Simulation summary

## Cu12SnSi5O18 in P1, no spin
B3LYP results
mass density: 4.35 g/cm^3